A random alloy of ZnGe0.25Si0.75P2 in I-42d was studied in HSE06, where its computed band gap with SOC equals 1.98 eV and its computed bowing constant of the band gap equals 0.05 eV.